| Crystal | Space group | System | Functional | Lowest optical phonon at the zone centre (negative if imaginary) [cm⁻¹] |
|---|---|---|---|---|
| PdSiS3 | C2/m, No. 12 | - | r2SCAN+rVV10 | 51.86 |
| RbCrF6 | R-3 | -2.4% biaxial strain in the (0001) plane | MACE-MPA-0 (machine-learned potential) | 10.17 |
| CdSnAsSb | R3m | +3% uniaxial strain along [0001] | r2SCAN | 40.05 |
| Ti2Sn | Cmmm, No. 65 | - | PBEsol | 103.4 |